Simulation summary

Formula	System	Method	Remark	Result
interstitial Cl in a non-crystalline In-Ga-Zn mixed oxide (In:Ga:Zn = 4:2:3 by moles of metal)	at a site where it rests at charge -1 as a chloride ion, with Cl bonded to Zn at 2.25 Å, In at 2.73 Å, Zn at 2.74 Å, Fermi level at the conduction band minimum, against ½Cl2	r2SCAN meta-GGA	a learned potential made the glass; not checked against measurements; one site in one model	charged-state formation energy (q = -1) -0.33 eV
cyclo[CCH(O)CHCCHCH]* on W(110)	-	optB88-vdW//rev-vdW-DF2	the same calculation in rev-vdW-DF2 missed its lab check	formation energy referenced to gas-phase H2O, CH4 and H2 5.12 eV
CCCHCHCC on Mo(111)	-	optB88-vdW//rev-vdW-DF2	the same calculation in rev-vdW-DF2 missed its lab check	reaction energy of formation from gaseous CH4 and gaseous H2 5.03 eV
BC/NiSi2(111) (Si-terminated)	-	r2SCAN+rVV10//rev-vdW-DF2	the same calculation in rev-vdW-DF2 missed its lab check	formation energy referenced to gas-phase BH3, CH4 and H2 2.39 eV
Ti(N(CH3)2)2(HCl)(NH) adsorbed on N/Ti-terminated TiN(100)	-	RPBE//rev-vdW-DF2	the same calculation in rev-vdW-DF2 missed its lab check	ΔE_form, energy zero set by solid Ti and CH4, NH3, HCl and H2 gases 3.44 eV
CHCO on Ru(10-15)	-	rev-vdW-DF2	this method missed its lab check	formation energy referenced to gas-phase CH4, H2O and H2 1.77 eV
Ni(CH2CHCH2)Cp adsorbed on Ni/Si-terminated NiSi(111) precovered with 2.6 Si per nm²	1.16 nm² cell	rev-vdW-DF2	this method missed its lab check on clean surfaces	formation energy (against Ni(CH2CHCH2)Cp(g)) -1.70 eV; change in E_ads with respect to the pristine surface (positive = less strongly bound) 0.22 eV
SiH2OH/Mo5Si3(110) (Si-terminated)	-	rev-vdW-DF2	this method missed its lab check	formation energy referenced to gas-phase H2O, SiH4 and H2 -2.14 eV
N_O in a-In2O3	at an O site originally bonded to In at 2.07 Å, In at 2.08 Å, In at 2.14 Å, Fermi level at the conduction band minimum, against ½N2 and ½O2	HSE06 hybrid DFT	a learned potential made the glass; not checked against measurements, and a related check on crystals missed; a single hole may be bound too weakly; one site in one model	charged-state formation energy (q = 0) 4.58 eV
Co(CH3NC(CH3)NCH2) fragment adsorbed on the (0001) surface of cobalt	-	RPBE//rev-vdW-DF2	the same calculation in rev-vdW-DF2 missed its lab check	energy of formation from Co(s), CH4(g), NH3(g) and H2(g) 6.33 eV
CH3NHCH adsorbed on Ni-terminated δ-Ni2Si(100) (axes b < a < c)	-	optB88-vdW//rev-vdW-DF2	the same calculation in rev-vdW-DF2 missed its lab check	formation energy referenced to gas-phase CH4, NH3 and H2 1.77 eV
oxygen vacancy near the interface of nitridation-treated SiO2 on the polar surfaces of 4H-SiC	5.5 Å into the amorphous SiO2 from interface 1, the Si face, (0001), of 4H-SiC against nitrided SiO2, at a site bonded to 2 Si, Fermi level at the VBM of 4H-SiC, against O2 molecules	HSE06 hybrid DFT	one site in one model; not converged with the cell's size; not checked against measurements	ΔHf (q = +2) 5.32 eV; ΔHf (q = +1) 6.32 eV